{"formula": "4H-carborundum", "case": "arsenic-on-silicon substitution neighboring a silicon-site vacancy (As(Si)–V(Si)), on two quasi-cubic Si lattice sites, total spin moment 2 μB in the -1 charge state and 1 μB in the -2 charge state", "xc": "HISS + one-dimensional multiphonon theory with HSE06 coupling", "remark": "the spin is unsure; from an extrapolated curve; such values missed their lab check badly, and real capture can be far faster", "direct non-radiative multiphonon capture cross-section for electrons at 300 K, defect initially in charge state -1 [cm²]": 2e-20}
{"formula": "B1-phase AlN with Zn occupying 12.5% and Ge occupying 12.5% of cation sites", "case": "relaxed lattice parameters and positions (zero stress), one Al₃₆Zn₆Ge₆N₄₈ SQS, no configurational averaging", "xc": "r2SCAN+rVV10", "remark": "this method missed its lab check", "ΔE vs. wurtzite (B4) [meV per formula unit]": 438.0}
{"formula": "trimolybdenum silicide", "sg": "Pm-3n, cubic", "case": "diffusion of interstitial lithium", "xc": "DFT-r2SCAN", "remark": "not checked against measurements", "3D migration barrier [eV]": 0.46, "dissolution energy of Li at the rate-limiting saddle point (reference: bulk lithium) [eV]": 5.68}
{"formula": "diamond cubic Si", "sg": "Fd-3m", "case": "K on Si's site, neutral, 1 unpaired electron, K relaxed off the site", "xc": "PBEsol (partly with r2SCAN force constants) + T-matrix and Boltzmann transport", "remark": "the same calculation in r2SCAN missed its lab check; leaves out scattering by the defect's spin or reorientation; from a small supercell, whose images affect the defect strongly; rough, as an atom is too loosely held to be harmonic; rough, as it relaxed to another structure than r2SCAN's; that move may be an artifact of one k-point; sensitive to a small gap between the defect's levels", "n_defect for a 10% reduction in κL at 300 K [per cm³]": 1e+18, "n_defect for a 50% reduction in κL at 300 K [per cm³]": 2.6e+19}
{"formula": "amorphous In-Ga-Zn oxide (In:Ga:Zn = 2:1:2)", "case": "O atom (bonded to 3 In and 1 Zn; 2.23 Å from the defect) at an O vacancy holding two H (charge +2; as one H on metal and a hydroxyl; the missing O was bonded to 2 In and 1 Zn; nearest metals In at 1.8 Å, Zn at 2.5 Å, Zn at 2.7 Å, In at 2.8 Å and Zn at 3.2 Å)", "xc": "HSE06 on r2SCAN geometries", "remark": "such values missed their lab check; a learned potential made the glass; the structure isn't a minimum in HSE06; includes a lasting rearrangement of the glass", "NQCC C_Q for ¹⁷O [MHz]": 2.47}
{"formula": "the reaction SiClF3* → SiF3* + Cl* on Si-terminated ZrSi2(021) (axes c < a < b)", "xc": "RPBE//rev-vdW-DF2", "remark": "DFT didn't follow the whole path; the reactant is unbound in this method, so this means little", "reaction barrier measured from the adsorbed reactant [eV]": 1.12}
{"formula": "β-gallium sesquioxide", "sg": "C2/m, monoclinic", "case": "hafnium-on-gallium substitution neighboring an oxygen self-interstitial (Hf(Ga)–Oᵢ), charge 0, spin 1/2, on the Ga site with 6 O at a mean 2.00 Å, about C1 symmetry, nucleus: Ga with 5 O at 1.86 to 2.00 Å, 2.0 Å from the atom with the most spin", "xc": "DFT-HSE06", "remark": "this charge is never the stable one", "nuclear quadrupole coupling constant (NQCC) of gallium-69 [MHz]": 21.3, "quadrupolar asymmetry parameter ηQ": 0.37, "net spin within the atom's Voronoi cell [electrons]": -0.010, "site-projected net spin of s character (PAW sphere) [electrons]": -0.005, "p-projected spin magnetization within the atom's PAW sphere [electrons]": -0.008, "d-orbital spin population in the atom's PAW sphere [electrons]": 0.001}
{"formula": "argutite (germanium(IV) oxide)", "case": "vacancy-mediated tin diffusion on the germanium sublattice, path: the lowest for long-range travel along one line, charge -4", "xc": "DFT-r2SCAN", "remark": "not checked against measurements", "migration energy ΔEm [eV]": 2.98}
{"formula": "aqueous oxidation of the SiHF-Si back bond at an edge site of an H-capped Si10 cluster modelling silicon (100), by H₂O₂ with HF", "case": "3 additional explicit water molecules, 1 M preassociated etchant, stepwise oxidation", "xc": "ωB97M-V/SMD//B3LYP-D4", "remark": "this method missed its lab check", "ΔG‡ component at 25 °C from the electronic energy in vacuum [kJ/mol]": 22.0, "continuum solvation component of the Gibbs free energy barrier at 25 °C [kJ/mol]": -5.6, "zero-point vibrational energy (ZPVE) contribution to the Gibbs energy of activation at 25 °C [kJ/mol]": -2.6, "thermal enthalpy correction to ΔG‡ (excluding ZPE) at 25 °C [kJ/mol]": 0.5, "-TΔS term in the Gibbs free energy barrier at 25 °C [kJ/mol]": 55.4}
{"formula": "clean β-Si₃N₄(0001) surface", "case": "N atom (bonded to H, C and Si, and to Si of the surface; donating an H bond to N; N-C 1.51 Å, N-Si 2.17 Å, N-surface Si 1.74 Å) of intact adsorbed SiH2(NHtBu)2, adsorbed at an areal density of 0.67/nm²", "xc": "r2SCAN+rVV10", "remark": "the surface is metastable, as it has a lower form; partly dissociated, with a bond stretched by over 18%; at best metastable, as a reacted form is lower", "bond distance R(N–H) [Å]": 1.04, "d(H···N) of the donated H-bond [Å]": 1.82, "vertical distance above the highest heavy atom of the adsorbate-free surface [Å]": 1.2}
{"formula": "Ti_Cu substitutional defect at the Σ5(210)[001] STGB in fcc Cu", "case": "0.14 nm² of boundary per Ti atom, tensile test along the boundary normal at T = 0 K, in-plane lattice constants held fixed, 30-site bicrystal, shortest in-plane dimension 3.6 Å, boundary separation 12 Å", "xc": "DFT-PBEsol", "remark": "not checked against measurements; the boundary with Ti rearranged before its highest stress", "ideal tensile strength change vs. pristine GB [%]": -11.5}
{"formula": "wurtzite ZnO", "sg": "P63mc", "case": "As on Zn's site, net spin 0 μB at charge +3 and 1 μB at charge +2", "xc": "HSE06 + one-dimensional multiphonon theory", "remark": "one charge is never the lowest (negative U); from an extrapolated curve; near or past the s-wave limit, so it only shows fast capture; such values missed their lab check badly, and real capture can be far faster", "direct non-radiative multiphonon capture cross-section for electrons at 300 K, defect initially in charge state +3 [cm²]": 5.8e-13, "direct non-radiative multiphonon capture cross-section for electrons at 150 K, defect initially in charge state +3 [cm²]": 2.9e-13, "direct non-radiative multiphonon capture cross-section for electrons at 450 K, defect initially in charge state +3 [cm²]": 9.3e-13, "electron capture coefficient Cn at 300 K by direct multiphonon capture, initial charge state +3 [cm³/s]": 1.4e-05, "Eσ for electron capture near 300 K, initial charge state q = +3 [eV]": 0.03}
{"formula": "hafnium(IV) oxide", "sg": "Pca2₁, orthorhombic", "case": "aluminum-on-hafnium substitution neighboring a nitrogen-on-oxygen substitution (Al(Hf)–N(O)), q = +3, S = 1/2, 3-fold coordinated O site with a mean Hf–O distance of 2.10 Å, approximate C1 symmetry", "xc": "r2SCAN on HSE06 geometries", "remark": "the electron may be partly the host's own", "total spin population on the Al atoms [electrons]": 0.02, "total spin population on the Hf atoms [electrons]": 0.02, "total spin population on the N atoms [electrons]": 0.57, "total spin population on the O atoms [electrons]": 0.40}
{"formula": "gallium mononitride", "case": "manganese-on-gallium substitution neighboring an interstitial beryllium atom (Mn(Ga)–Beᵢ), charge +2, spin 2, about Cs symmetry, nucleus: Be with 3 N at 1.64 to 1.68 Å and 6 Ga at 2.24 to 2.61 Å, part of the defect, 3.84 Å from the atom with the most spin", "xc": "DD-PBE0 on HSE06 geometries", "isotropic hyperfine coupling constant for ⁹Be [MHz]": -1.26, "⁹Be anisotropic hyperfine parameter b (A∥ = a + 2b) [MHz]": -0.25, "e²qQ/h (⁹Be) [MHz]": 1.82, "net spin within the atom's Voronoi cell [electrons]": 0.013}
{"formula": "amorphous multicomponent oxide with In, Ga and Zn cations in a mole ratio of 1:1:4", "case": "H atom (neighbours Ga at 1.64 Å (which has 3 O), Zn at 1.83 Å (3 O); nearest O at 2.80 and 2.80 Å) at an O vacancy holding one H (charge +1; as H on metal; the missing O was bonded to 1 In, 1 Ga and 2 Zn; nearest metals Ga at 1.8 Å, Zn at 2.0 Å, In at 2.5 Å, Zn at 2.6 Å and Ga at 3.2 Å)", "xc": "LAK on r2SCAN geometries", "remark": "such values missed their lab check, which had only other elements; a learned potential made the glass", "²H QCC (C_Q) [MHz]": 0.063, "ηQ": 0.41}
{"formula": "clean Rh(111)", "case": "N atom (in C2H5N; bonded to 2 C, and to 2 Rh of the surface) of the adsorbed product of the step NMe2* → MeN=CH2* + H* (earlier: NMe2 is adsorbed alone), adsorbed at an areal density of 1.01/nm²", "xc": "r2SCAN ΔSCF on r2SCAN+rVV10 geometries", "remark": "its lab check passed, but had no case like this; the product may have lower forms", "N 1s BE (vs. EF, one-point calibration to experiment) [eV]": 398.22}
{"formula": "Si0.5Ge0.5(100), with OH on each dimer's Si and H on its Ge, on alternate sides of the row", "case": "recoil ejection of GeH from the surface, kick along the outward normal to the group GeH as a whole, which has 1 Ge-Ge and 2 Ge-Si bonds to the surface and whose Ge lies 2.12 Å below the highest atom, 1.22 nm² cell at 0 K, one trajectory after a recoil of 8.166 eV, the departing fragment being the kicked atoms with any ligands that hung on them, less any that have broken away", "xc": "r2SCAN molecular dynamics", "m_sph of the departing fragment at t = 144.74 fs [μB]": 0.74, "m_sph of the departing fragment at t = 182.16 fs [μB]": 0.76}
{"formula": "gaseous AlMe(nBu)", "case": "name: butyl(methyl)aluminium", "xc": "G0W0@ωB97X-D3(BJ)//ωB97X-D3(BJ)", "remark": "not checked against measurements", "negative of the energy of occupied level 7 relative to vacuum, counted from the highest, degenerate levels grouped [eV]": 12.8, "negative of the energy of occupied level 8 relative to vacuum, counted from the highest, degenerate levels grouped [eV]": 13.2, "negative of the energy of occupied level 9 relative to vacuum, counted from the highest, degenerate levels grouped [eV]": 13.7, "negative of the energy of occupied level 10 relative to vacuum, counted from the highest, degenerate levels grouped [eV]": 14.6, "negative of the energy of occupied level 11 relative to vacuum, counted from the highest, degenerate levels grouped [eV]": 15.7, "negative of the energy of occupied level 12 relative to vacuum, counted from the highest, degenerate levels grouped [eV]": 16.0}
{"formula": "encounter complex for gas-phase conversion of BBr₂CH₃ and Al(CH₃)₃ into BBr(CH₃)₂ and Al(CH₃)₂Br by ligand exchange", "case": "singlet state", "xc": "ωB97X-D3(BJ)", "boron–bromine distance for the bond that the reaction cleaves [Å]": 2.02, "MBO(B–Br) for the bond broken during the reaction": 1.15, "aluminum–carbon distance for the bond that the reaction cleaves [Å]": 2.16, "MBO(Al–C) for the bond broken during the reaction": 0.40, "r(B–C) for the bond made in the reaction [Å]": 1.69, "Mayer bond order of the new B–C bond made by the reaction": 0.93}
{"formula": "gas-phase dissociative ionization e⁻ + GaCl3(NCMe) → GaCl2(NCMe)⁺ + Cl + 2 e⁻", "case": "NCMe: acetonitrile", "xc": "CCSD(T)//ωB97X-D3(BJ)", "remark": "not checked against measurements", "thermochemical threshold at 0 K [eV]": 10.78}
{"formula": "P-3m1 HfS₂ doped with 1.7×10^21 cm^-3 V on Hf sites (11.1% substitution)", "case": "non-SOC calculation, bulk layered phase, ordered array of charge-neutral dopants, undoped lattice constants from r2SCAN+rVV10", "xc": "r2SCAN on r2SCAN+rVV10 geometries", "remark": "not checked against measurements; the valence band edge is ill-defined", "computed mean position of the lowest majority-spin V d level in the band gap above the VBM [eV]": 0.10, "computed bottom of the lowest majority-spin V d level in the gap (above the valence band edge) [eV]": -0.08, "computed top of the lowest majority-spin V-d gap state relative to the VBM [eV]": 0.25, "occupancy of the lowest-lying majority-spin V d gap state [%]": 51, "share on V of the lowest majority-spin V d level in the gap [%]": 68}
{"formula": "cassiterite (tin(IV) oxide)", "case": "gold-on-tin substitution (Au(Sn)), charge 0, spin 1/2, about C2h symmetry, nucleus: Sn with 6 O at 2.01 to 2.07 Å, 3.22 Å from the atom with the most spin, mean of 2 alike", "xc": "PBEsol on HSE06 geometries", "remark": "the isotropic part lacks core polarization", "a_iso(¹¹⁹Sn) [MHz]": 104, "¹¹⁹Sn dipolar hyperfine coupling T (A∥ = a_iso + 2T) [MHz]": -8.16}
{"formula": "an interstitial O2 molecule in amorphous In-Ga-Zn oxide (In:Ga:Zn = 1:3:2)", "case": "mean over sites beside voids", "xc": "HSE06 + transition-state theory with r2SCAN prefactors", "remark": "a learned potential made the glass; not checked against measurements; it may sooner change its charge at most sites; a lower hop is often missed; one hop doesn't show how mobile it is", "log10 k for the minimum-barrier hop of O₂ to a new site (k in s⁻¹), q = 0, at 100 °C": -12.9, "log10 k for the minimum-barrier hop of O₂ to a new site (k in s⁻¹), q = 0, at 250 °C": -5.7, "log10 k for the minimum-barrier hop of O₂ to a new site (k in s⁻¹), q = 0, at 400 °C": -1.7}
{"formula": "low-cristobalite SiO₂(101) (single-silanol coverage: 4.9 nm⁻²)", "case": "band of the O-H stretch of OH bonded to Hf (the highest in wavenumber of 3 such; one mode per cell) at the reacting site after the step O-Hf(NEtMe)(OH)2* + H2O → O-Hf(OH)3* + HNEtMe (earlier: Hf(NEtMe)4 binds at O-H and loses NEtMe as HNEtMe, then H2O replaces the grafted group's NEtMe with OH, releasing HNEtMe (twice)), in-plane cell area of 1.6 nm²", "xc": "DFT-PBEsol", "remark": "the product may have lower forms", "mean length of the bonds involved in the stretch [Å]": 0.964}